{"formula": "N at the coincidence interface of Mo(110) with β-Si3N4(0001)", "case": "one solute atom per 1.05 nm², matched at 15:2 surface cells, rotated by 19.5°, Si3N4 strained by 3.6% and 1.5%", "xc": "r2SCAN meta-GGA", "remark": "not checked against measurements; an idealized interface, with no sites tried inside the Si3N4; the fracture surfaces are metastable", "free-surface segregation energy from an interstitial site in bulk Mo (negative if bound) (solute on the Mo fracture surface) [eV]": -2.64}
{"formula": "bcc Mo Σ5 (001) twist grain boundary containing N", "case": "1 solute atom per 0.99 nm²", "xc": "r2SCAN meta-GGA", "remark": "not checked against measurements", "free-surface segregation energy from an interstitial site in bulk Mo (negative if bound) (solute left where the cleavage finds it) [eV]": -2.78}
{"formula": "C at the coincidence interface of Mo(110) with Ru(0001)", "case": "one solute atom per 1.05 nm², matched at 15:16 surface cells, rotated by 24.7°, Ru strained by 3% and 0.9%", "xc": "r2SCAN meta-GGA", "remark": "not checked against measurements; an idealized interface, with no sites tried inside the Ru", "free-surface segregation energy from an interstitial site in bulk Mo (negative if bound) (solute on the Ru fracture surface) [eV]": -1.63}
{"formula": "B at the Mo(110)/TaN(0001) coincidence interface with Ta-terminated WC-type TaN", "case": "interfacial solute density of one atom per 1.05 nm², 15:14 surface cells in coincidence at 0.4°, TaN side strained by 1.4% and -0.7%", "xc": "r2SCAN meta-GGA", "remark": "not checked against measurements; an idealized interface, with no sites tried inside the TaN; the host has moments that may be an artifact", "free-surface segregation energy from an interstitial site in bulk Mo (negative if bound) (solute on the TaN fracture surface) [eV]": -1.96}
{"formula": "O at the Mo(110)/Si-terminated 3C-SiC(111) coincidence interface", "case": "interfacial solute density of one atom per 0.84 nm², 6:5 surface cells in coincidence at 19.5°, SiC side strained by 2.3% and 0.2%", "xc": "r2SCAN meta-GGA", "remark": "not checked against measurements; an idealized interface, with no sites tried inside the SiC", "free-surface segregation energy from an interstitial site in bulk Mo (negative if bound) (solute on the Mo fracture surface) [eV]": -4.29}